Calculated properties

Within optB88-vdW, the (110) face of Rh5Pt3 (P4/mmm, tetragonal) (7.7 Å thick film) is found to have a theoretical band gap of 0.0 eV.